Computed values

tetragonal LaBiO4 in I4_1/a, #88; r2SCAN (remark: doubtful); m_h* (harmonic average over directions): 3.251 m0